Simulation summary

At the r²SCAN level, Ba3As4O12 [Im-3m] shows a bulk modulus B of 153 GPa.
According to HSE06, Sc4C3 (scandium carbide) [I-43d] (temperature: 300) has a highest principal lattice thermal conductivity at 300 K from the Peierls–Boltzmann equation with the HSE06 hybrid functional of 11.76 W/mK, a 4ph share of the total scattering rate of heat-carrying phonons at 300 K (HSE06 phonon BTE) of 11.4 %, a κ-weighted median phonon MFP (HSE06, BTE, 300 K) of 23.3 nm, a lattice contribution to the a-axis thermal conductivity at 300 K (HSE06 + BTE) of 11.76 W/mK, a κ_ph,b (300 K, HSE06 BTE) of 11.76 W/mK and a HSE06 lattice thermal conductivity κ_lat in the c direction at 300 K from the phonon Boltzmann equation of 11.76 W/mK.
According to DD-r²SCANH with spin-orbit coupling, Bi7Ta3O18 (bismuth tantalum oxide) [C2/m] has a lowest direct band-to-band transition energy minus band gap in DD-r2SCANH of 0.05 eV.
At the r²SCAN level, TbZrB4 [P6/mmm] shows a bulk modulus B of 203 GPa.
According to r²SCAN, K2Ga3 [I4/mmm] has a bulk modulus B of 27 GPa.
According to r²SCAN, harmonic, LaAuO2 [R-3m] has a frequency of the lowest-lying optic mode at the Brillouin-zone centre (r²SCAN, imaginary taken as negative) of 82 cm⁻¹, a max. phonon frequency at q = 0 (r2SCAN, without NAC) of 637 cm⁻¹, a lowest phonon frequency at cell-doubling wave vectors from r2SCAN (negative values denote imaginary modes) of -21 cm⁻¹, a largest imaginary phonon frequency (r2SCAN, given as negative, 0 if none) of -21 cm⁻¹ and a maximum phonon frequency (r2SCAN) of 654 cm⁻¹.
According to r²SCAN+rVV10, the In2Sb2Te5(0001) surface [P-3m1] has a work function φ of 5.0 eV.
According to r²SCAN, Gd2GeO5 [P2_1/c] has a shear modulus μ of 48 GPa and a Young's modulus of 126 GPa.
According to r²SCAN+U, Bi4MnFe3O12 [P1] has a thermal-conductivity-weighted median phonon mean free path Λ_50 at 300 K (Boltzmann transport, r2SCAN with Hubbard U) of 47.5 nm and a four-phonon scattering fraction for heat-carrying modes at 300 K from the Boltzmann transport equation with r2SCAN+U of 14.2 %.
According to r²SCAN+D4, GeSiSe3 [P2_1/c] has a mass per unit volume of 4.35 g/cm^3 and an energy above the convex hull of competing phases of 40 meV atom⁻¹.
At the PBEsol level, intermetallic ThMn2Co3 [P6/mmm] shows an average phonon-limited current spin polarization of 20 %, a maximum spin polarization of the phonon-limited current over all directions of 31 %, an abs(mean current spin polarization), e–ph scattering only of 20 % and a phonon-limited electrical resistivity at 300 K in the lowest-resistivity direction of 23.47 μΩ·cm.
At the r²SCAN level, HoB6 (holmium boride) [Pm-3m] shows a formation enthalpy of -0.4 eV per atom.
According to r²SCAN, intermetallic Ti5Zn2Al [I4/mmm] has a mass per unit volume of 5.13 g/cm^3, an energy above the convex hull of competing phases of 13 meV atom⁻¹, an energy of cohesion of 4.01 eV per atom and a density of states at the Fermi level of 0.63 per eV per atom.
According to r²SCAN, the (001) surface of CaBr4 [C2/m] has a γ_surf of 0.0 J/m^2.
At the PBEsol level, HoFeC2 (holmium iron carbide) [Amm2] shows a shear modulus μ of 89 GPa and a Young's modulus of 230 GPa.
At the r²SCAN level, Ti3BiTe (titanium bismuth telluride) [P2_1/m] shows a mass per unit volume of 7.34 g/cm^3, an energy above the convex hull of competing phases of 35 meV atom⁻¹, an energy of cohesion of 4.18 eV per atom and a density of states at the Fermi level of 0.58 per eV per atom.
According to r²SCAN, CaIn10O16 (calcium indium oxide) [R3m] has a max. principal κ_L (300 K, BTE, r2SCAN) of 5.89 W/mK.
According to rev-vdW-DF2, Sn4As3 (tin arsenide) [R-3m] has a mass per unit volume of 6.47 g/cm^3, an energy above the convex hull of competing phases of -30 meV atom⁻¹ and a density of states at the Fermi level of 0.31 per eV per atom.
According to r²SCAN+rVV10, 1T-TaSe2 [P-3m1] has a magnetization M of 0.0 μ_B/atom.
At the DD-r²SCANH with spin-orbit coupling level, Mg2CdZn2Te5 (magnesium cadmium zinc telluride) [C2] shows a calculated VBM–CBM gap of 2.6 eV.
According to HSE06, on the structure from r²SCAN+U, of the electrons alone, at long wavelengths, PbVO3 (lead vanadium oxide) [P4mm] has a refractive index n (HSE06) of 2.270 and a Δn (HSE06) of 0.028.
According to r²SCAN, Sr2Au5Zn5 [Cmmm] has a shear modulus μ of 31 GPa and a Young's modulus of 83 GPa.
According to r²SCAN, Er5GeS5 [C2/m] has a mass per unit volume of 7.02 g/cm^3, an energy above the convex hull of competing phases of -12 meV atom⁻¹ and a density of states at the Fermi level of 0.17 per eV per atom.
At the r²SCAN+rVV10 level, wurtzite MgS [P63mc] shows a formation enthalpy of -1.6 eV per atom. When MgS (niningerite, Fm-3m) is measured, the formation enthalpy is -348 kJ/mol (298.15 K).